Relaxed structures from a DFT study of In on Al's site near the interface of Al2O3 on As-terminated In0.5Ga0.5As(001)

They can include metastable forms and reference structures, such as a clean host or a free molecule. Learned potentials proposed many of the starting structures, and made any amorphous part.

A periodic cell (Al57As56Ga24H4In25O81, charge -1, net moment 1 μB), relaxed in r2SCAN:
247
Lattice="11.849 0 0 0 11.7451 0 -0.5169 -0.4714 31.2563" pbc="T T T"
As 4.056 4.764 0.154
As 0.969 0.687 0.254
As 8.165 7.673 0.278
As 8.395 1.839 0.364
As 10.664 4.777 0.42
H 5.259 5.668 0.361
As 0.668 6.465 0.499
As 3.542 9.362 0.622
As 9.692 9.6 0.644
In 5.932 2.76 1.309
In 5.867 8.704 1.541
In 11.817 2.699 1.584
Ga 2.748 11.482 1.613
Ga 8.736 11.641 1.798
Ga 2.652 5.744 1.883
Ga 9.035 5.866 1.891
In 11.769 8.572 1.896
As 4.254 1.34 2.924
As 7.399 4.288 3.01
As 10.217 1.318 3.229
As 4.25 7.186 3.174
As 7.345 10.137 3.219
As 1.481 4.103 3.272
As 1.482 10.111 3.299
As 10.193 7.245 3.514
Ga 2.965 2.725 4.606
Ga 8.75 2.806 4.553
In 5.803 5.658 4.608
In 5.733 11.672 4.586
Ga 2.894 8.634 4.673
In 11.731 11.581 4.744
In -0.056 5.618 4.768
Ga 8.72 8.719 4.769
As 1.556 1.311 6.128
As 7.385 1.349 6.075
As 4.244 4.209 6.141
As 10.076 4.22 6.149
As 7.34 7.185 6.133
As 4.213 10.167 6.127
As 1.522 7.18 6.158
As 10.108 10.154 6.216
Ga 8.739 -0.09 7.589
In -0.098 2.772 7.56
In 5.833 2.777 7.624
Ga 2.868 5.704 7.582
Ga 8.741 5.752 7.584
In -0.109 8.645 7.617
In 5.793 8.692 7.606
Ga 2.863 11.6 7.621
As 4.218 1.325 9.108
As 10.13 1.342 9.055
As 1.469 4.274 9.05
As 7.394 4.301 9.087
As 4.194 7.196 9.058
As 10.099 7.207 9.084
As 1.481 10.142 9.086
As 7.393 10.181 9.073
In -0.129 -0.123 10.532
Ga 2.836 2.824 10.514
Ga 8.791 2.838 10.501
In -0.164 5.709 10.525
Ga 2.832 8.643 10.528
Ga 8.756 8.725 10.542
In 5.827 -0.119 10.588
In 5.771 5.758 10.554
As 1.434 1.412 11.982
As 7.426 1.435 12.004
As 10.129 4.233 12.047
As 4.177 4.274 12.036
As 1.413 7.194 11.982
As 7.362 7.253 12.001
As 4.231 10.092 11.987
As 10.133 10.19 12.036
Ga 2.84 -0.112 13.299
Ga 2.728 5.709 13.449
Ga 8.715 5.746 13.4
Ga 8.818 0.02 13.46
In 5.847 2.881 13.526
In -0.138 8.674 13.493
In -0.118 2.816 13.599
In 5.811 8.686 13.573
As 4.192 1.306 14.789
As 1.467 10.289 14.797
As 4.036 7.181 14.895
As 10.027 7.165 14.881
As 7.47 10.319 14.871
As 7.351 4.457 15.043
As 10.147 1.392 15.143
As 1.451 4.294 15.119
In 5.682 -0.152 16.347
Ga 8.842 8.832 16.298
Ga 2.89 8.912 16.259
Ga 2.834 2.592 16.4
Ga 8.711 2.978 16.477
In -0.251 5.808 16.49
In 5.57 5.823 16.515
In -0.063 -0.189 16.574
As 0.81 8.015 17.492
As 6.616 8.062 17.479
H 8.427 0.392 17.776
As 2.131 0.659 17.762
As 7.317 1.427 17.777
As 4.587 3.666 17.824
As 4.712 9.669 17.84
As 10.701 9.512 17.917
As 10.03 4.511 18.193
H 1.144 7.743 18.946
Al 2.796 3.834 19.373
O 7.168 5.963 19.544
O 9.575 -0.275 19.74
O 1.233 4.601 19.71
O -0.074 1.894 19.948
Al -0.278 3.664 19.852
Al 6.979 7.836 19.867
Al 8.842 5.771 19.973
Al 1.51 1.009 20.066
Al 7.409 1.752 20.218
O 6.95 9.604 20.186
O 4.505 0.34 20.353
In 5.475 5.362 20.41
O 8.884 7.541 20.385
Al 10.342 1.017 20.52
O 9.088 2.325 20.523
Al 8.307 10.664 20.544
O 2.663 2.413 20.587
O 3.52 4.988 20.552
Al 5.599 10.781 20.607
O 6.022 2.83 20.714
Al 4.411 1.947 20.801
O 7.09 0.163 20.943
O 5.496 7.465 20.936
Al 1.988 5.792 21.015
O 1.09 -0.162 21.265
O 2.603 7.456 21.385
O 11.087 3.812 21.593
O 8.762 4.979 21.596
O 0.289 6.396 21.569
Al 9.846 8.268 21.706
Al 4.196 8.19 21.929
O -0.32 8.897 21.852
O 9.108 9.887 21.915
Al 9.278 3.311 22.029
O 4.722 9.959 21.986
O 10.449 0.737 22.297
O 6.283 5.076 22.442
Al 1.068 7.843 22.368
Al 0.62 10.39 22.393
O 4.336 2.677 22.494
Al 6.13 3.315 22.508
O 1.846 4.753 22.521
O 7.742 2.515 22.64
Al 0.064 5.004 22.616
Al 2.654 3.242 22.81
Al 7.88 5.887 22.923
O 9.258 7.165 23
O 1.895 9.38 23.037
Al 11.364 1.847 23.349
O 1.212 2.376 23.321
Al 9.694 10.864 23.258
Al 4.753 10.929 23.55
O 5.834 0.729 23.723
O 10.043 2.991 23.687
O 4.097 7.674 23.668
O 11.376 10.733 23.834
O 8.429 0.037 24.049
O 3.494 0.482 24.104
Al 7.399 1.479 24.056
O 1.215 7.252 24.05
O 7.063 7.073 24.21
O 6.08 3.094 24.331
O 11.36 5.176 24.307
O 8.268 4.839 24.401
O 6.107 10.006 24.365
Al 4.588 1.9 24.467
Al 2.566 8.525 24.531
O 9.023 9.444 24.546
O 3.19 3.295 24.627
Al 8.761 7.719 24.628
Al 5.372 7.147 24.757
O 3.734 9.933 24.829
Al 9.904 4.282 24.92
O -0.098 1.4 25.032
Al 7.676 10.446 24.985
Al 6.65 4.567 25.129
Al 1.462 2.375 25.215
O 5.101 5.444 25.272
Al 0.788 6.042 25.289
Al -0.175 -0.29 25.419
Al 2.98 -0.327 25.656
Al 3.575 4.608 25.822
O 7.805 1.618 25.876
O 2.451 5.893 25.906
O 1.316 10.737 25.94
O 9.501 6.957 25.97
Al 5.278 9.821 25.978
O 0.917 3.703 26.203
O 2.417 1.29 26.255
O 4.897 1.967 26.291
O 5.289 8.06 26.281
O 2.19 8.426 26.291
O 10.261 0.012 26.483
O 9.802 3.426 26.453
Al 9.461 1.635 26.618
O 7.054 10.223 26.608
O 6.789 4.042 26.78
O 0.258 6.697 26.846
O 4.378 11.1 26.849
Al 6.496 2.285 26.893
Al 10.561 7.519 27.223
O 11.106 9.223 27.249
Al 1.098 9.539 27.332
Al 2.094 6.97 27.447
Al 3.42 2.029 27.534
O 3.407 3.847 27.453
Al 1.063 3.668 27.949
Al 5.174 7.6 28.017
Al 10.566 10.784 27.989
O 3.787 6.529 28.197
Al 9.645 3.684 28.315
Al 7.628 10.008 28.28
O 9.311 1.916 28.374
Al 6.712 4.834 28.359
O 6.556 6.571 28.411
O 8.348 8.458 28.405
O 0.403 11.109 28.37
O 6.823 2.049 28.594
O 1.769 2.112 28.583
O 1.734 8.429 28.643
Al 4.699 11.217 28.622
O 11.31 4.088 28.668
O 1.613 5.32 28.659
O 4.672 9.145 28.736
O 8.996 11.091 28.709
O 8.423 4.897 28.772
O 10.314 6.74 28.82
O 4.375 1.326 28.874
Al 3.553 4.925 28.979
O 6.485 11.179 29.016
Al 8.408 6.844 29.099
O 2.921 11.01 29.137
O 5.325 4.135 29.166
Al 1.499 0.436 29.34
Al 7.972 0.786 29.279
Al -0.132 5.708 29.367
Al 3.034 9.252 29.559
Al 5.477 2.413 29.773
H 9.563 9.38 30.469

A periodic cell (Al57As56Ga24H4In25O81), relaxed in HSE06:
247
Lattice="11.849 0 0 0 11.7451 0 -0.5169 -0.4714 31.2563" pbc="T T T"
As 0.928 0.728 0.241
As 7.965 2.104 0.226
As 4.182 4.726 0.212
As 8.107 7.729 0.274
As 10.637 4.821 0.403
H 5.279 5.756 0.429
As 0.652 6.482 0.496
As 3.462 9.336 0.655
As 9.583 9.681 0.65
In 5.795 8.718 1.549
In 11.802 2.752 1.56
In 5.731 2.929 1.648
Ga 2.658 11.467 1.607
Ga 8.518 0.007 1.723
Ga 2.622 5.715 1.88
Ga 8.996 5.924 1.863
In 11.688 8.598 1.865
As 4.118 1.308 3.003
As 10.078 1.382 3.099
As 7.373 4.398 3.106
As 4.182 7.188 3.17
As 7.247 10.175 3.2
As 1.413 4.116 3.286
As 1.383 10.12 3.289
As 10.139 7.28 3.505
Ga 8.679 2.821 4.563
In 11.575 11.604 4.641
In 5.65 11.658 4.628
Ga 2.842 2.716 4.656
In 5.701 5.705 4.667
Ga 2.796 8.629 4.657
Ga 8.646 8.744 4.748
In 11.713 5.637 4.761
As 1.405 1.28 6.102
As 7.309 1.354 6.073
As 10.017 4.22 6.145
As 7.271 7.212 6.137
As 4.115 10.146 6.127
As 4.162 4.197 6.15
As 1.44 7.178 6.157
As 10.034 10.174 6.189
Ga 8.659 -0.098 7.582
In 5.749 2.764 7.626
In 11.661 2.756 7.567
Ga 2.782 5.692 7.58
Ga 8.653 5.736 7.577
In 5.708 8.69 7.607
In 11.654 8.651 7.595
Ga 2.74 11.578 7.602
As 1.386 4.251 9.036
As 4.131 7.169 9.042
As 4.124 1.298 9.076
As 10.056 1.314 9.055
As 7.312 4.27 9.089
As 10.015 7.201 9.053
As 1.382 10.123 9.09
As 7.308 10.172 9.058
Ga 2.748 2.791 10.5
Ga 8.702 2.783 10.505
In 5.683 5.721 10.549
In 11.582 5.678 10.479
Ga 2.768 8.618 10.499
Ga 8.666 8.704 10.522
In 5.734 -0.139 10.563
In 11.63 -0.146 10.551
As 1.339 7.14 11.906
As 1.359 1.383 11.985
As 7.345 1.359 12.017
As 4.111 4.216 12.024
As 10.058 4.188 12.012
As 7.278 7.221 11.982
As 4.167 10.064 11.964
As 10.028 10.153 12.037
Ga 2.793 -0.137 13.289
Ga 8.632 5.69 13.345
Ga 2.615 5.64 13.391
In -0.176 8.632 13.397
Ga 8.709 -0.063 13.528
In 5.771 2.808 13.519
In 5.735 8.653 13.55
In -0.222 2.767 13.59
As 1.345 10.277 14.725
As 4.165 1.227 14.811
As 10.059 7.048 14.784
As 3.88 7.194 14.783
As 7.326 4.372 15.008
As 7.351 10.209 14.997
As 1.356 4.238 15.091
As 10.047 1.361 15.162
Ga 9.115 8.874 16.059
In 5.42 5.724 16.212
Ga 2.74 8.914 16.186
Ga 2.746 2.538 16.353
In -0.103 -0.18 16.541
In 5.586 -0.184 16.519
In 11.53 5.725 16.516
Ga 8.63 2.92 16.579
As 0.72 7.965 17.439
As 6.117 7.953 17.625
As 2.1 0.579 17.725
As 4.542 3.614 17.7
H 8.383 0.353 17.863
As 7.27 1.384 17.938
As 10.667 9.485 17.852
As 4.354 9.675 17.882
As 9.974 4.487 18.243
H 1.087 7.753 18.893
In 5.051 6.095 19.251
Al 2.84 3.88 19.365
O 1.257 4.608 19.711
O 7.085 6.018 19.726
O 9.675 -0.268 19.754
Al -0.248 3.683 19.888
O -0.004 1.92 19.959
Al 8.751 5.779 20.025
Al 6.993 7.866 20.03
Al 1.57 1.021 20.051
O 6.996 9.667 20.152
O 4.633 0.361 20.37
O 3.587 5.17 20.357
O 8.896 7.56 20.432
Al 10.423 1.032 20.543
Al 7.474 1.804 20.462
O 2.767 2.413 20.459
Al 8.396 10.682 20.546
O 9.191 2.35 20.552
Al 4.474 1.97 20.821
O 6.041 2.844 20.75
Al 5.716 10.842 20.767
Al 2.06 5.842 20.998
O 5.465 7.583 20.961
O 7.214 0.161 21.076
O 1.166 -0.14 21.27
O 2.633 7.509 21.413
O 11.154 3.85 21.632
O 8.785 4.999 21.642
O 0.362 6.405 21.611
Al 9.906 8.275 21.732
O -0.258 8.909 21.854
O 9.174 9.891 21.917
Al 4.213 8.238 21.988
Al 9.353 3.353 22.057
O 4.767 10.011 22.059
O 10.544 0.74 22.31
Al 1.119 7.861 22.407
Al 0.675 10.411 22.394
O 7.761 2.528 22.548
O 4.351 2.721 22.518
Al 6.145 3.434 22.476
O 1.979 4.793 22.487
Al 0.188 5.005 22.653
Al 2.732 3.317 22.944
O 6.42 5.089 22.966
Al 8.011 5.918 23.018
O 9.333 7.212 23.051
O 1.942 9.405 23.07
Al 9.743 10.86 23.275
Al 11.439 1.86 23.359
O 1.262 2.471 23.37
Al 4.781 10.947 23.613
O 5.864 0.71 23.708
O 10.099 2.978 23.702
O 4.139 7.728 23.726
O 11.429 10.729 23.844
O 8.452 0.046 24
Al 7.431 1.498 23.992
O 1.259 7.287 24.101
O 3.525 0.507 24.155
O 6.167 3.015 24.349
O 7.158 7.13 24.345
O -0.359 5.152 24.356
O 6.139 10.017 24.413
Al 4.651 1.897 24.469
O 8.448 4.891 24.467
Al 2.616 8.56 24.568
O 9.079 9.497 24.564
O 3.25 3.321 24.698
Al 8.841 7.77 24.688
Al 5.432 7.189 24.799
Al 10.015 4.263 24.947
Al 6.666 4.67 24.884
O 3.775 9.966 24.888
O -0.006 1.382 25.024
Al 7.714 10.483 24.983
Al 1.521 2.372 25.28
O 5.1 5.499 25.294
Al -0.114 -0.298 25.423
Al 0.825 6.115 25.36
Al 3.032 -0.304 25.711
O 7.924 1.647 25.8
Al 3.637 4.646 25.871
O 2.468 5.89 25.987
O 9.636 7.049 26.007
Al 5.335 9.846 26.025
O 1.37 10.741 25.973
O 2.472 1.292 26.33
O 4.947 1.953 26.286
O 0.982 3.655 26.303
O 5.32 8.096 26.338
O 2.232 8.428 26.325
O 10.348 0.04 26.51
O 9.913 3.417 26.483
Al 9.529 1.652 26.62
O 6.821 4.151 26.628
O 7.127 10.253 26.623
Al 6.578 2.399 26.682
O 4.425 11.103 26.912
O 0.322 6.708 26.973
Al 10.622 7.576 27.304
O 11.181 9.265 27.323
Al 1.164 9.555 27.366
O 3.526 3.852 27.488
Al 2.176 6.991 27.497
Al 3.53 2.035 27.56
Al 1.137 3.648 28.029
Al 10.66 10.843 28.028
Al 5.232 7.622 28.061
Al 6.784 4.858 28.238
Al 9.719 3.697 28.315
O 3.859 6.531 28.269
Al 7.715 10.027 28.282
O 9.399 1.922 28.396
O 6.928 2.063 28.361
O 6.62 6.59 28.415
O 8.421 8.477 28.432
O 0.502 11.137 28.411
O 1.891 2.128 28.668
O -0.474 4.101 28.716
O 8.479 4.91 28.717
O 1.714 5.282 28.746
O 1.824 8.46 28.676
O 9.072 11.125 28.737
Al 4.784 11.241 28.666
O 4.747 9.158 28.817
O 4.491 1.352 28.924
O 10.353 6.761 28.874
Al 3.657 4.895 28.992
O 6.577 11.2 29.023
Al 8.442 6.847 29.089
Al 8.007 0.829 29.173
O 5.471 4.129 29.182
O 3.023 11.051 29.235
Al -0.058 5.739 29.333
Al 1.589 0.46 29.381
Al 5.726 2.392 29.646
Al 3.104 9.285 29.605
H 9.473 9.418 30.476

A periodic cell (Al57As56Ga24H4In25O81, charge -1, net moment 1 μB), relaxed in HSE06:
247
Lattice="11.849 0 0 0 11.7451 0 -0.5169 -0.4714 31.2563" pbc="T T T"
As 0.949 0.74 0.236
As 7.987 2.114 0.17
As 4.211 4.723 0.179
As 8.115 7.759 0.247
As 10.649 4.805 0.314
As 0.657 6.482 0.298
H 5.298 5.759 0.414
As 9.617 9.687 0.631
As 3.481 9.352 0.661
In 11.803 2.769 1.537
In 5.746 2.929 1.611
In 5.798 8.721 1.567
Ga 2.664 11.472 1.618
Ga 8.539 0.011 1.691
Ga 2.587 5.735 1.777
Ga 9.033 5.903 1.807
In 11.741 8.533 1.787
As 4.135 1.31 2.991
As 10.088 1.383 3.079
As 7.39 4.392 3.074
As 4.17 7.162 3.136
As 1.423 4.139 3.244
As 7.27 10.182 3.185
As 1.373 10.092 3.262
As 10.155 7.275 3.455
Ga 8.684 2.814 4.549
Ga 2.841 2.725 4.627
In 5.702 5.688 4.639
Ga 2.798 8.611 4.636
In 5.656 11.648 4.62
In 11.575 11.585 4.621
In 11.712 5.632 4.737
Ga 8.66 8.728 4.725
As 1.408 1.271 6.076
As 7.315 1.343 6.065
As 4.165 4.185 6.137
As 10.024 4.21 6.131
As 1.441 7.163 6.146
As 7.274 7.198 6.116
As 4.119 10.126 6.111
As 10.038 10.157 6.178
In 5.745 2.746 7.623
In 11.661 2.737 7.561
Ga 2.779 5.671 7.577
Ga 8.655 5.722 7.572
In 11.654 8.63 7.594
In 5.706 8.665 7.605
Ga 2.741 11.56 7.588
Ga 8.659 11.627 7.581
As 1.383 4.229 9.038
As 4.124 7.144 9.046
As 4.123 1.272 9.072
As 10.055 1.297 9.054
As 7.307 4.258 9.082
As 10.022 7.176 9.059
As 1.385 10.102 9.083
As 7.313 10.144 9.057
Ga 2.743 2.76 10.507
Ga 8.694 2.771 10.507
In 11.591 5.659 10.507
Ga 2.748 8.582 10.516
Ga 8.667 8.673 10.539
In 5.678 5.698 10.565
In 5.733 11.575 10.567
In 11.628 11.571 10.551
As 7.34 1.339 12.011
As 1.351 1.352 11.993
As 4.1 4.185 12.032
As 10.041 4.175 12.024
As 1.331 7.117 11.964
As 7.273 7.192 12
As 4.165 10.021 11.96
As 10.043 10.12 12.043
Ga 2.779 -0.195 13.287
Ga 2.627 5.604 13.444
Ga 8.621 5.668 13.399
Ga 8.72 -0.084 13.517
In 5.755 2.771 13.531
In -0.22 8.589 13.479
In 11.613 2.749 13.596
In 5.726 8.624 13.577
As 4.143 1.175 14.808
As 1.39 10.201 14.756
As 3.935 7.116 14.854
As 9.969 7.063 14.867
As 7.288 4.326 15.031
As 7.355 10.208 14.957
As 1.317 4.216 15.126
As 10.046 1.33 15.159
Ga 2.666 2.433 16.334
Ga 8.839 8.741 16.296
Ga 2.778 8.823 16.253
In 5.441 5.663 16.379
In 5.601 -0.237 16.486
In -0.136 11.477 16.518
Ga 8.615 2.887 16.589
In 11.45 5.704 16.565
As 0.693 7.937 17.474
As 6.493 7.837 17.621
As 2.08 0.488 17.732
As 4.416 3.545 17.733
H 8.36 0.32 17.863
As 7.244 1.345 17.933
As 4.565 9.514 17.86
As 10.638 9.475 17.884
As 9.835 4.483 18.257
H 1.037 7.718 18.929
Al 2.701 3.902 19.375
In 5.319 5.593 19.633
O 9.608 -0.273 19.75
O 1.121 4.62 19.737
O -0.045 1.891 19.92
Al 11.491 3.654 19.915
Al 1.542 1.016 20.041
O 9.969 7.379 20.137
Al 6.542 8.024 20.106
Al 8.965 6.006 20.154
O 6.901 9.723 20.209
O 4.598 0.414 20.313
O 3.447 5.124 20.408
Al 10.398 1 20.54
Al 7.469 1.801 20.456
O 2.69 2.423 20.46
O 9.187 2.324 20.551
Al 8.364 10.666 20.582
Al 4.427 2.025 20.748
O 6.03 2.858 20.724
O 5.025 7.655 20.823
Al 5.659 10.925 20.802
O 7.527 6.831 20.919
Al 1.941 5.832 21.044
O 7.191 0.174 21.112
O 1.22 -0.125 21.296
O 2.461 7.492 21.452
O 8.813 4.903 21.567
Al 10.102 8.209 21.621
O 11.165 3.743 21.703
O 0.272 6.379 21.765
O -0.171 8.975 21.921
O 9.217 9.802 21.851
Al 3.946 8.345 22.005
Al 9.329 3.315 22.072
O 4.69 10.074 22.064
O 10.552 0.724 22.303
Al 0.761 10.426 22.425
O 7.735 2.48 22.525
O 4.33 2.7 22.484
Al 6.125 3.384 22.473
O 1.925 4.779 22.543
Al 1.052 7.832 22.514
Al 0.138 4.949 22.734
Al 7.864 6.061 22.652
Al 2.712 3.302 22.924
O 6.351 5.064 22.86
O 9.363 7.195 22.92
O 2.04 9.391 23.077
Al 9.774 10.748 23.249
Al 11.412 1.877 23.351
O 1.26 2.439 23.386
Al 4.759 10.957 23.631
O 5.86 0.704 23.712
O 10.041 2.961 23.739
O 4.064 7.747 23.727
O -0.384 10.73 23.851
O 8.463 -0.034 23.951
Al 7.458 1.434 23.958
O 3.519 0.508 24.171
O 7.111 7.177 24.204
O 1.152 7.377 24.24
O 6.158 3.031 24.332
O 8.404 4.99 24.347
O -0.39 5.141 24.434
O 6.121 9.999 24.387
Al 4.65 1.906 24.459
O 9.096 9.417 24.509
Al 8.863 7.659 24.551
Al 2.6 8.568 24.628
O 3.253 3.321 24.68
Al 5.414 7.228 24.734
Al 6.664 4.734 24.767
Al 9.91 4.319 24.919
O 3.774 9.971 24.926
Al 7.728 10.395 24.918
O -0.035 1.403 25.037
O 5.074 5.535 25.227
Al 1.52 2.368 25.278
Al -0.102 -0.286 25.419
Al 0.723 6.155 25.473
Al 3.039 -0.297 25.733
O 7.96 1.652 25.737
Al 3.612 4.679 25.826
O 9.707 7.053 25.923
O 2.41 5.902 26.007
Al 5.348 9.852 26.016
O 1.375 10.736 25.984
O 2.479 1.295 26.342
O 4.975 1.938 26.263
O 1.01 3.634 26.327
O 5.329 8.099 26.31
O 2.235 8.427 26.384
O 10.364 0.052 26.509
O 9.866 3.47 26.463
O 6.825 4.202 26.549
Al 9.567 1.688 26.561
Al 6.609 2.443 26.588
O 7.16 10.225 26.576
O 4.454 11.112 26.915
O 0.278 6.688 27.192
O 3.591 3.861 27.436
Al 10.341 7.742 27.373
O 11.183 9.307 27.355
Al 1.166 9.555 27.401
Al 3.579 2.049 27.529
Al 2.218 6.994 27.536
Al 1.162 3.629 28.045
Al 5.245 7.637 28.03
Al 10.709 10.909 28.036
Al 6.793 4.886 28.162
O 8.583 8.444 28.236
Al 7.791 10.015 28.209
O 6.969 2.075 28.277
Al 9.728 3.713 28.301
O 3.897 6.535 28.258
O 9.446 1.92 28.357
O 6.654 6.631 28.383
O 0.554 11.162 28.423
O -0.458 4.15 28.649
O 1.947 2.14 28.688
O 8.463 4.905 28.698
O 1.796 5.251 28.715
O 1.852 8.473 28.72
O 9.109 11.115 28.733
Al 4.831 11.256 28.655
O 4.779 9.161 28.81
O 4.543 1.364 28.899
O 10.267 6.77 28.878
Al 3.69 4.881 28.952
Al -0.019 5.869 28.988
O 6.634 11.175 28.968
Al 8.038 0.837 29.111
O 5.511 4.148 29.138
Al 8.429 6.833 29.098
O 3.08 11.069 29.255
Al 1.647 0.477 29.397
Al 5.789 2.414 29.581
Al 3.148 9.303 29.619
H 9.486 9.44 30.451

A periodic cell (Al57As56Ga24H4In25O81, charge -1, net moment 1 μB), relaxed in HSE06:
247
Lattice="11.849 0 0 0 11.7451 0 -0.5169 -0.4714 31.2563" pbc="T T T"
As 0.938 0.735 0.243
As 7.956 2.102 0.204
As 4.187 4.729 0.204
As 8.115 7.73 0.277
As 10.653 4.837 0.404
H 5.282 5.765 0.402
As 0.668 6.497 0.484
As 9.593 9.684 0.643
As 3.474 9.347 0.655
In 11.815 2.764 1.559
In 5.743 2.945 1.642
In 5.806 8.722 1.552
Ga 2.673 11.479 1.609
Ga 8.525 0.016 1.713
Ga 2.637 5.726 1.875
Ga 9.011 5.936 1.869
In 11.702 8.609 1.863
As 4.135 1.321 3.003
As 10.089 1.392 3.093
As 7.388 4.409 3.107
As 4.198 7.196 3.173
As 7.26 10.188 3.197
As 1.429 4.129 3.283
As 1.398 10.132 3.291
As 10.156 7.294 3.508
Ga 8.697 2.834 4.568
In 11.592 11.623 4.646
In 5.669 11.673 4.632
Ga 2.86 2.732 4.66
In 5.723 5.721 4.677
Ga 2.815 8.643 4.663
In 11.734 5.652 4.766
Ga 8.662 8.764 4.753
As 1.424 1.3 6.107
As 7.328 1.37 6.077
As 10.037 4.236 6.146
As 7.29 7.236 6.145
As 4.138 10.16 6.13
As 4.181 4.212 6.154
As 1.46 7.192 6.163
As 10.052 10.191 6.193
Ga 8.679 -0.079 7.596
In 5.771 2.783 7.638
In 11.684 2.78 7.582
Ga 2.805 5.708 7.595
Ga 8.682 5.762 7.584
In 5.726 8.709 7.63
In 11.675 8.668 7.605
Ga 2.766 11.595 7.608
As 4.149 1.313 9.084
As 10.074 1.34 9.061
As 1.409 4.273 9.053
As 7.33 4.307 9.084
As 4.145 7.188 9.059
As 10.05 7.214 9.069
As 1.41 10.139 9.089
As 7.337 10.188 9.074
In 11.659 -0.127 10.548
Ga 2.777 2.809 10.518
Ga 8.725 2.833 10.504
In 11.627 5.711 10.523
Ga 2.775 8.632 10.529
Ga 8.7 8.718 10.547
In 5.76 -0.121 10.584
In 5.712 5.752 10.572
As 1.38 1.396 11.988
As 7.367 1.415 11.998
As 4.132 4.246 12.034
As 10.083 4.219 12.028
As 1.357 7.18 11.977
As 7.311 7.24 12.004
As 4.188 10.071 11.971
As 10.082 10.171 12.037
Ga 2.8 -0.14 13.295
Ga 2.665 5.673 13.446
Ga 8.674 5.722 13.396
Ga 8.761 -0.004 13.475
In 5.786 2.834 13.534
In -0.187 8.656 13.498
In -0.187 2.795 13.599
In 5.771 8.685 13.579
As 4.141 1.263 14.794
As 1.425 10.259 14.788
As 9.988 7.141 14.873
As 3.991 7.164 14.856
As 7.408 10.307 14.898
As 7.345 4.378 15.024
As 1.362 4.277 15.109
As 10.107 1.359 15.153
Ga 8.81 8.806 16.296
Ga 2.86 8.885 16.251
In 5.634 -0.154 16.405
Ga 2.743 2.562 16.372
In 5.551 5.771 16.388
Ga 8.691 2.932 16.544
In 11.519 5.782 16.516
In -0.083 -0.217 16.579
As 0.768 7.986 17.467
As 6.597 8.02 17.5
As 4.524 3.545 17.736
H 8.409 0.343 17.8
As 2.118 0.601 17.754
As 4.668 9.611 17.822
As 7.303 1.381 17.853
As 10.675 9.481 17.891
As 9.97 4.495 18.24
H 1.107 7.727 18.92
In 4.868 6.186 19.287
Al 2.851 3.83 19.438
O 9.632 -0.274 19.746
O 1.262 4.572 19.735
O 6.983 5.991 19.742
Al -0.26 3.67 19.884
O -0.029 1.901 19.973
Al 8.658 5.735 20.009
Al 6.983 7.838 19.993
Al 1.549 1.003 20.079
O 6.989 9.634 20.176
O 4.597 0.338 20.344
Al 7.452 1.756 20.333
O 8.863 7.51 20.431
Al 10.391 1.014 20.539
O 9.149 2.323 20.546
O 3.599 5.026 20.527
Al 8.369 10.662 20.549
O 2.729 2.386 20.604
O 6.059 2.797 20.745
Al 5.678 10.803 20.714
Al 4.483 1.941 20.823
O 5.424 7.623 20.919
O 7.175 0.149 21.031
Al 2.06 5.775 21.046
O 1.133 -0.18 21.268
O 2.619 7.459 21.425
O 11.117 3.829 21.622
O 8.742 4.963 21.629
O 0.347 6.369 21.619
Al 9.881 8.239 21.713
O -0.28 8.87 21.863
O 9.164 9.864 21.91
Al 4.181 8.235 21.98
O 4.734 10.005 22.045
Al 9.32 3.32 22.052
O 10.511 0.71 22.306
Al 1.099 7.82 22.406
Al 0.654 10.371 22.39
O 4.384 2.668 22.535
Al 6.159 3.398 22.467
O 1.921 4.74 22.54
O 7.766 2.524 22.607
Al 0.142 4.974 22.655
Al 2.711 3.232 22.841
O 6.402 5.057 22.972
Al 7.992 5.889 23.005
O 9.316 7.179 23.044
O 1.929 9.371 23.059
O 1.255 2.384 23.339
Al 9.731 10.834 23.267
Al 11.421 1.822 23.352
Al 4.772 10.926 23.6
O 5.861 0.675 23.733
O 10.1 2.959 23.696
O 4.125 7.71 23.718
O 11.417 10.71 23.843
O 8.44 0.012 24.002
Al 7.424 1.47 24.003
O 3.513 0.481 24.14
O 1.241 7.266 24.108
O 7.139 7.104 24.34
Al 4.634 1.882 24.446
O 6.155 2.989 24.378
O -0.392 5.14 24.36
O 6.121 9.972 24.398
O 8.434 4.876 24.465
Al 2.601 8.533 24.561
O 9.064 9.463 24.557
O 3.219 3.283 24.656
Al 8.825 7.736 24.679
Al 5.413 7.163 24.789
Al 9.995 4.237 24.937
Al 6.649 4.652 24.872
O 3.758 9.943 24.879
O -0.031 1.374 25.031
Al 7.694 10.446 24.967
Al 1.522 2.357 25.241
O 5.078 5.473 25.286
Al -0.124 -0.309 25.418
Al 0.816 6.074 25.353
Al 3.018 -0.322 25.694
O 7.921 1.623 25.802
Al 3.61 4.608 25.83
O 2.462 5.873 25.979
O 9.611 7.032 26.013
Al 5.315 9.819 26.01
O 1.355 10.723 25.971
O 2.452 1.271 26.313
O 4.923 1.932 26.278
O 0.98 3.645 26.271
O 5.303 8.07 26.331
O 2.222 8.412 26.323
O 10.338 0.015 26.508
O 9.901 3.398 26.478
Al 9.525 1.631 26.611
Al 6.559 2.39 26.647
O 6.814 4.142 26.622
O 7.106 10.228 26.611
O 4.41 11.081 26.899
O 0.314 6.679 26.968
Al 10.617 7.55 27.293
O 11.17 9.239 27.322
Al 1.154 9.537 27.362
Al 3.515 2.015 27.538
O 3.505 3.832 27.465
Al 2.17 6.972 27.485
Al 1.128 3.631 28.001
Al 10.644 10.818 28.02
Al 5.221 7.603 28.054
Al 6.773 4.84 28.23
O 6.911 2.047 28.334
Al 9.706 3.681 28.302
O 3.846 6.515 28.268
Al 7.694 10.013 28.27
O 9.388 1.906 28.39
O 6.609 6.571 28.417
O 8.397 8.466 28.441
O 0.483 11.115 28.414
O 1.872 2.11 28.648
Al 4.768 11.226 28.65
O 11.365 4.084 28.698
O 8.467 4.891 28.718
O 1.706 5.257 28.736
O 1.813 8.44 28.673
O 9.053 11.109 28.724
O 4.736 9.14 28.81
O 4.471 1.334 28.912
O 10.341 6.744 28.867
Al 3.643 4.873 28.969
O 6.559 11.189 29.011
Al 8.431 6.833 29.085
Al 7.992 0.819 29.15
O 5.454 4.109 29.165
O 3.007 11.032 29.219
Al -0.067 5.72 29.32
Al 1.576 0.446 29.367
Al 5.713 2.372 29.621
Al 3.095 9.268 29.597
H 9.48 9.412 30.467
